DFT results

bare a-InGaZnO$_4$ surface, one impact of a neutral 35 eV Ar atom, 0° incidence, aimed 0.1 Å from the midpoint of the widest opening between the uppermost atoms, line of flight 1.13 Å from an O atom lying 1.8 Å beneath the top and 1.83 Å from a Zn atom lying 2.4 Å beneath the top, T$_{slab}$ = 0 K | r²SCAN molecular dynamics (remark: one trajectory, not a mean; a learned potential made the glass) | maximum In recoil energy in the slab: 6.13 eV | maximum Ga recoil energy in the slab: 0.98 eV | maximum Zn recoil energy in the slab: 3.29 eV